Simulation summary

Zr2Ta2SiGe (Imma) ((001)-plane biaxial strain: +2%) was studied in PBEsol, where its computed electronic band gap equals 0.00 eV.